Formula, Symmetry, Method, Result
calcium yttrium hafnium arsenide Ca3YHf2As6, No. 12, r2SCAN, number of electrons in occupied 4d states per Y atom 2.0; number of electrons in occupied 5d states per Hf atom 2.7; number of electrons in occupied 4s states per As atom 1.6; centroid of the occupied As 4s PDOS (EF = 0) -10.00 eV; number of electrons in occupied 4p states per As atom 4.2; centroid of the occupied As 4p PDOS (EF = 0) -1.87 eV
palladium platinum antimonide Pd5PtSb2, No. 55, r2SCAN, number of electrons in occupied 4d states per Pd atom 9.4; centroid of the occupied Pd 4d PDOS (EF = 0) -3.14 eV; number of electrons in occupied 5d states per Pt atom 9.1; centroid of the occupied Pt 5d PDOS (EF = 0) -3.47 eV; number of electrons in occupied 5s states per Sb atom 1.6; centroid of the occupied Sb 5s PDOS (EF = 0) -10.23 eV
NbW2Se4S2, No. 160, r²SCAN+rVV10, number of electrons in occupied 4d states per Nb atom 4.0; number of electrons in occupied 5d states per W atom 5.0; centroid of the occupied W 5d PDOS (EF = 0) -2.97 eV; number of electrons in occupied 4p states per Se atom 4.2; centroid of the occupied Se 4p PDOS (EF = 0) -3.51 eV; number of electrons in occupied 3p states per S atom 4.4
scandium(III) telluride (Sc2Te3), No. 70, r²SCAN+rVV10, number of electrons in occupied 3d states per Sc atom 1.7; mean energy of the filled scandium 3d states measured from the valence band edge -2.56 eV; number of electrons in occupied 5s states per Te atom 1.8; mean energy of the filled tellurium 5s states measured from the valence band edge -11.02 eV; number of electrons in occupied 5p states per Te atom 4.6; mean energy of the filled tellurium 5p states measured from the valence band edge -2.60 eV
magnesium iridium fluoride MgIrF6, No. 148, r2SCAN, number of electrons in occupied 5d states per Ir atom 6.4; mean energy of the filled iridium 5d states measured from the valence band edge -3.24 eV; number of electrons in occupied 2p states per F atom 5.6; mean energy of the filled fluorine 2p states measured from the valence band edge -4.67 eV
calcium europium copper oxide CaEu2Cu2O6, No. 15, r²SCAN+U, number of electrons in occupied 5d states per Eu atom 1.2; centroid of the occupied Eu 5d PDOS (EF = 0) -3.40 eV; number of electrons in occupied 4f states per Eu atom 6.3; centroid of the occupied Eu 4f PDOS (EF = 0) -1.20 eV; number of electrons in occupied 3d states per Cu atom 9.2; centroid of the occupied Cu 3d PDOS (EF = 0) -3.99 eV
lithium neptunium vanadium selenide Li3NpV2Se6, No. 2, r2SCAN, number of electrons in occupied 6d states per Np atom 2.4; number of electrons in occupied 5f states per Np atom 4.0; mean energy of the filled neptunium 5f states measured from the valence band edge -0.96 eV; number of electrons in occupied 3d states per V atom 3.7; mean energy of the filled vanadium 3d states measured from the valence band edge -1.40 eV; number of electrons in occupied 4p states per Se atom 4.8
rubidium rhenium phosphide Rb6ReP4, No. 186, r²SCAN+rVV10, number of electrons in occupied 4p states per Rb atom 6.0; centroid of the occupied Rb 4p PDOS (EF = 0) -12.89 eV; number of electrons in occupied 5d states per Re atom 5.8; centroid of the occupied Re 5d PDOS (EF = 0) -3.88 eV; number of electrons in occupied 3p states per P atom 4.2; centroid of the occupied P 3p PDOS (EF = 0) -2.61 eV
In2TeSe2, No. 109, r²SCAN+rVV10, number of electrons in occupied 5s states per In atom 1.0; mean energy of the filled indium 5s states measured from the valence band edge -5.58 eV; number of electrons in occupied 5p states per In atom 1.6; number of electrons in occupied 5s states per Te atom 1.7; mean energy of the filled tellurium 5s states measured from the valence band edge -10.06 eV; number of electrons in occupied 5p states per Te atom 4.4
intermetallic LaIrCuAl5, No. 44, r2SCAN, number of electrons in occupied 5d states per La atom 2.2; centroid of the occupied La 5d PDOS (EF = 0) -2.47 eV; number of electrons in occupied 4f states per La atom 0.2; centroid of the occupied La 4f PDOS (EF = 0) -1.60 eV; number of electrons in occupied 5d states per Ir atom 8.2; centroid of the occupied Ir 5d PDOS (EF = 0) -3.42 eV
platinum tin fluoride PtSnF6, No. 12, r²SCAN+rVV10, number of electrons in occupied 2p states per F atom 5.6; mean energy of the filled fluorine 2p states measured from the valence band edge -4.75 eV
potassium hafnium telluride KHf2Te4, No. 12, r²SCAN+rVV10, number of electrons in occupied 3p states per K atom 6.0; centroid of the occupied K 3p PDOS (EF = 0) -15.44 eV; number of electrons in occupied 5d states per Hf atom 2.9; number of electrons in occupied 5s states per Te atom 1.8; centroid of the occupied Te 5s PDOS (EF = 0) -11.83 eV; number of electrons in occupied 5p states per Te atom 4.5
BaP3, C2/m, r2SCAN, number of electrons in occupied 5p states per Ba atom 6.0; mean energy of the filled barium 5p states measured from the valence band edge -13.53 eV; number of electrons in occupied 3p states per P atom 3.8; mean energy of the filled phosphorus 3p states measured from the valence band edge -3.65 eV
Sr2MnZrSe5, Cmc21, r²SCAN+rVV10, number of electrons in occupied 3d states per Mn atom 5.4; mean energy of the filled manganese 3d states measured from the valence band edge -2.46 eV; number of electrons in occupied 4d states per Zr atom 2.6; number of electrons in occupied 4p states per Se atom 5.0; mean energy of the filled selenium 4p states measured from the valence band edge -2.27 eV
barium strontium calcium sulfide Ba2Sr3CaS6, No. 12, r²SCAN+rVV10, number of electrons in occupied 5p states per Ba atom 6.0; mean energy of the filled barium 5p states measured from the valence band edge -11.40 eV; number of electrons in occupied 3p states per S atom 5.5; mean energy of the filled sulfur 3p states measured from the valence band edge -1.01 eV
sodium barium uranium oxide NaBaUO4, No. 107, r²SCAN+U, number of electrons in occupied 2p states per O atom 4.8; mean energy of the filled oxygen 2p states measured from the valence band edge -2.96 eV
Tl3MnHf2Se6, C2/m, r²SCAN+rVV10, number of electrons in occupied 6s states per Tl atom 1.8; centroid of the occupied Tl 6s PDOS (EF = 0) -6.13 eV; number of electrons in occupied 6p states per Tl atom 1.1; number of electrons in occupied 3d states per Mn atom 5.3; centroid of the occupied Mn 3d PDOS (EF = 0) -3.95 eV; number of electrons in occupied 5d states per Hf atom 2.7
palladium selenide Pd2Se3, No. 63, r²SCAN+rVV10, number of electrons in occupied 4d states per Pd atom 9.0; mean energy of the filled palladium 4d states measured from the valence band edge -3.02 eV; number of electrons in occupied 4p states per Se atom 4.2; mean energy of the filled selenium 4p states measured from the valence band edge -3.79 eV
titanium silver carbide Ti3AgC, No. 63, r2SCAN, number of electrons in occupied 3d states per Ti atom 2.8; centroid of the occupied Ti 3d PDOS (EF = 0) -1.80 eV; number of electrons in occupied 4d states per Ag atom 9.7; centroid of the occupied Ag 4d PDOS (EF = 0) -5.47 eV; number of electrons in occupied 2p states per C atom 3.4; centroid of the occupied C 2p PDOS (EF = 0) -3.51 eV
SrGeRuO5, C2/c, r2SCAN, number of electrons in occupied 2p states per O atom 5.0; mean energy of the filled oxygen 2p states measured from the valence band edge -4.12 eV
C8H20AlN3, P-1, r²SCAN+rVV10, number of electrons in occupied 2p states per C atom 3.2; mean energy of the filled carbon 2p states measured from the valence band edge -4.92 eV
Ba6Ge2ON, No. 14, r²SCAN+rVV10, number of electrons in occupied 2p states per O atom 5.3; centroid of the occupied O 2p PDOS (EF = 0) -2.79 eV; number of electrons in occupied 2p states per N atom 4.8; centroid of the occupied N 2p PDOS (EF = 0) -0.81 eV
GdNHBr, No. 186, r²SCAN+rVV10, number of electrons in occupied 1s states per H atom 0.3; mean energy of the filled hydrogen 1s states measured from the valence band edge -3.98 eV; number of electrons in occupied 4p states per Br atom 5.4; mean energy of the filled bromine 4p states measured from the valence band edge -2.47 eV
scandium nickel platinum arsenide Sc2NiPtAs2, No. 6, r2SCAN, number of electrons in occupied 3d states per Sc atom 1.9; mean energy of the filled scandium 3d states measured from the valence band edge -2.84 eV; number of electrons in occupied 3d states per Ni atom 8.9; mean energy of the filled nickel 3d states measured from the valence band edge -2.40 eV; number of electrons in occupied 5d states per Pt atom 8.9; mean energy of the filled platinum 5d states measured from the valence band edge -4.23 eV